DFT results

Hf3TiC4 (space group P4/mmm) by PET-MAD-S 1.6 (machine-learned potential) → formation energy -1.07 eV/atom